crystal  space group  theory  net magnetic moment μ [μ_B/atom]
Ti$_{2}$Ta$_{2}$AlC$_{3}$  P6$_{3}$mc, #186  r2SCAN  0.00